First-principles data

PET-MAD-S 1.6 (machine-learned potential) predicts that monoclinic ordered Ta0.5Nb2.5B4 (space group C2, No. 5) has a Hill shear modulus of 188.9 GPa, an E_VRH of 442.8 GPa, a maximum zone-centre vibrational frequency of the computational cell of 737.9 cm⁻¹, a formation energy referenced to the Immm phases of Ta3B4 and Nb3B4 of -2.640 meV per atom, a ν_VRH of 0.172 and a polycrystalline longitudinal elastic wave velocity vl of 7.590 km/s.
HSEsol gives trigonal MgBaO2 (space group P3121, No. 152) a Hill shear modulus of 43.91 GPa, an E_VRH of 113.6 GPa, an elastic stiffness constant C11 of 151.1 GPa, an elastic stiffness constant C12 of 69.10 GPa, an elastic stiffness constant C13 of 59.51 GPa and an elastic stiffness constant C33 of 146.5 GPa.